First-principles data

ordered AlP₀.₅As₀.₂₅Sb₀.₂₅ (space group #111), neutral vacancy on the arsenic sublattice (V_As), 32-atom cell
functional: PBE+D3(BJ)
remark: doubtful
net spin moment of the cell: 0.000 μB
largest spin moment on one atom: 0.000 μB

Co₂AlSi₂(0001) surface (space group #164), 4.6 Å film
functional: PBE
remark: doubtful
density of states within about 0.2 eV of the Fermi level: 0.335 states/eV per atom

ordered Hf₀.₇₅Zr₀.₂₅O₂ (space group #1)
functional: PBEsol
volume: 11 Å³ per atom

TiNbSi₄(1 1 0) surface (space group #22), 4.1 Å film
functional: PBEsol
remark: doubtful
density of states within about 0.2 eV of the Fermi level: 0.741 states/eV per atom

Sn₂PbSeTe₂(112̄0) surface (space group #156), 4.4 Å film
functional: PBEsol
mean distance to the nearest neighbour: 2.846 Å
distance between the film's outermost nuclei: 2.210 Å
shortest distance between two atoms: 2.729 Å

SbAsO₄, oxygen-site chlorine (Cl_O) (site 3 of 3) in a sheet, 1 in 16
functional: r2SCAN
remark: doubtful
ionization potential: 5.7 eV

CrPtTe₂(112̄0) surface (space group #164), 4.2 Å film
functional: LDA
remark: doubtful: it includes the strain energy of another functional's geometry
surface energy: 0.4 J/m²

Bi4Se3S3 (space group P2/m)
functional: r2SCAN+D4
hole mass (harmonic mean over directions): 0.476 m_e
energy of mixing from Bi2Se3 and Bi2S3 in the R-3m structure: 6.350 meV/atom

Zn3S2Se (space group P3m1)
functional: HSE06@PBE
calculated widest gap near the Fermi level: 2.664 eV
calculated gap between filled and empty levels: 2.664 eV

Hf₃ZrTi₂N₆ (space group #12)
functional: SevenNet-0 (machine-learned potential)
volume: 11 Å³ per atom

In2Si2O7 (space group C2/m)
functional: HSE06@PBE
calculated band gap: 4.7 eV

HfSSe (space group #10), atomically thin sheet, 1 layer
functional: PBE0@PBE
ionization potential: 6.6 eV

ordered Mg₀.₂Cd₀.₈Se(112̄0) surface (space group #160), 6.5 Å film
functional: r2SCAN+D3(BJ)
calculated smallest direct gap: 2.035 eV

In3PAsSb (space group Imm2), (100) surface, 11.1 Å film
functional: PBE
mean distance to the nearest neighbour: 2.657 Å
distance between the film's outermost nuclei: 9.762 Å
shortest distance between two atoms: 2.554 Å

Se (space group #152), bismuth substitutional (Bi_Se), under -2.25% of biaxial strain in the (0001) plane, 1 in 27
functional: r2SCAN
substitution energy: 0.1 eV

NbIrSi (space group Pnma)
functional: PBEsol
formation energy: -0.9 eV per atom

Ru₄CoNiAl₆ (space group #65), neutral cobalt antisite on the aluminum site (Co_Al) (14-fold site), 36-atom cell
functional: PBEsol
mean outward shift of the defect site's first shell of neighbours: -0.019 Å
largest shift of a host atom: 0.051 Å

ordered BiSbSe₀.₅Te₂.₅ (space group #6)
functional: r2SCAN+D3(BJ)
remark: doubtful
hole mass (harmonic mean over directions): 0.153 m_e

PdSeS (space group #29)
functional: PET-MAD-S 1.6 (machine-learned potential)
remark: doubtful: it relaxed to a cell whose proportions differ from the given one's by over 8%; without LO-TO splitting
highest zone-center phonon frequency: 382 cm⁻¹

rock-salt LiH(0 0 1) surface, 22.1 Å film
functional: RPBE
electron affinity: 1.5 eV

TiSn2S6, sheet
functional: HSE06
remark: doubtful: the step to a band edge, which was taken from another method's bands, may not hold here
calculated widest gap near the Fermi level: 1.520 eV
calculated gap between filled and empty levels: 1.520 eV

Si₂CGe (space group #160)
functional: PBE+D3(BJ)
density of states within about 0.2 eV of the Fermi level: 0.189 states/eV per atom

ordered PdGe₀.₅Si₀.₅ (space group #4)
functional: PET-MAD-S 1.6 (machine-learned potential)
volume: 15 Å³ per atom

CaMg₂Sb₂(101̄1) surface (space group #164), 7.1 Å film
functional: rSCAN
remark: doubtful: it includes the strain energy of another functional's geometry
surface energy: 0.8 J/m²